Calculations on HfTiPd2 (I4/mmm) with DFT (r2SCAN) yield a density of 10.91 g/cm3, a decomposition energy ΔEd (compound minus competing phases) of 94 meV atom⁻¹, a cohesive energy (E_coh) of 5.37 eV per atom and a DOS(EF) of 0.80 per eV per atom.
With DFT (r2SCAN), we obtain for Zr6Pd16In7 (Fm-3m) a calculated energy band gap of 0.00 eV.